HSE06 run on BaSrMnSe3 (Cmcm) finished: computed least direct gap = 2.66 eV
r2SCAN+rVV10 run on FrP5 (Pmc21) finished: computed least direct gap = 1.63 eV, computed band gap with spin-orbit coupling = 1.60 eV, computed least direct gap with spin-orbit coupling = 1.62 eV